DFT results

Nb-doped 2H-MoS₂ (P63/mmc, 12.5% of Mo sites substituted, 2.3×10²¹ cm⁻³), bulk layered crystal, periodic array of neutral dopants, at the undoped r2SCAN+rVV10 lattice, site symmetry -6m2 by r2SCAN+rVV10 (remark: not checked against measurements) => mean nearest-neighbor distance of Nb 2.431 Å, displacement of Nb from the lattice site 0.00 Å, mean nearest-neighbor distance of the replaced atom in the undoped host 2.405 Å